Calculated properties

| compound | space group | method | result |
|---|---|---|---|
| Co2LiGe | I4/mmm | LDA | density of states N(E) averaged over approximately E_F ± 0.4 eV 0.843 states/eV per atom |
| Nb8WTa | P-1 | optB88-vdW | density of states N(E) averaged over approximately E_F ± 0.4 eV 1.250 states/eV per atom |
| Nb4C3N | Fmm2 | GGA-PBEsol | density of states N(E) averaged over approximately E_F ± 0.4 eV 0.652 states/eV per atom; Hill-averaged shear modulus G_H 148.7 GPa; modulus of elasticity (Hill average) 382.6 GPa; Γ-point frequency of the computational cell's topmost phonon branch 592.8 cm⁻¹; excess enthalpy over a mechanical mixture of P-6m2 NbN and P-6m2 NbC -19.60 meV per atom; Hill-averaged Poisson ratio 0.286 |
| TiV3 | Cmmm | HSE | density of states N(E) averaged over approximately E_F ± 0.4 eV 1.131 states/eV per atom |